HSE06 gives the C_O–Zr_Hf complex in monoclinic hafnia (charge +1, spin 1/2, on the O site with 3 Hf at a mean 2.08 Å, about C1 symmetry, nucleus: O with 3 Hf at 2.04 to 2.10 Å, 2.75 Å from the atom with the most spin) a principal ¹⁷O hyperfine value (smallest in size) of -6.89 MHz, a principal ¹⁷O hyperfine value (middle in size) of -6.97 MHz, a principal ¹⁷O hyperfine value (largest in size) of -20.2 MHz and a core-polarization part of the isotropic ¹⁷O hyperfine coupling of 3.42 MHz.

HSE06 gives the Hf_Y–Zr_Y complex in bixbyite yttria (charge +1, spin 1/2, on the Y site with 6 O at a mean 2.28 Å and the Y site with 6 O at a mean 2.28 Å, about C1 symmetry, nucleus: O with 1 Zr at 2.13 Å and 3 Y at 2.26 to 2.33 Å, 2.13 Å from the atom with the most spin) a principal ¹⁷O hyperfine value (smallest in size) of -4.27 MHz, a principal ¹⁷O hyperfine value (middle in size) of -4.94 MHz, a principal ¹⁷O hyperfine value (largest in size) of -20.6 MHz and a core-polarization part of the isotropic ¹⁷O hyperfine coupling of 3.10 MHz.

HSE06 gives La on Zr's site next to Ti on Zr's site in monoclinic ZrO2 (P21/c) (charge -2, spin 1/2, about C1 symmetry, nucleus: O with 3 Zr at 2.14 to 2.25 Å and 1 Ti at 2.17 Å, 2.17 Å from the atom with the most spin) a principal ¹⁷O hyperfine value (smallest in size) of -2.11 MHz, a principal ¹⁷O hyperfine value (middle in size) of 4.59 MHz, a principal ¹⁷O hyperfine value (largest in size) of 4.67 MHz and a core-polarization part of the isotropic ¹⁷O hyperfine coupling of 0.66 MHz.